With MACE-MPA-0 (machine-learned potential), we obtain for the (11-20) intermetallic NbCu surface [P6_3/mmc] (film thickness 4.0 Å) a surface formation energy of 1.02 J/m^2.
With PET-OMAD-S (machine-learned potential), we obtain for the (010) intermetallic In2Ga surface [Fmmm] (film thickness 9.5 Å) (remark: doubtful) a surface formation energy of 0.43 J/m^2.